crystal	symmetry	method	remark	energy of mixing from CaLaIrZn and CaYIrZn in the Amm2 structure [meV/atom]
Ca₄LaY₃Ir₄Zn₄	C2, monoclinic	optB88-vdW	doubtful: it includes the strain energy of another functional's geometry	1.752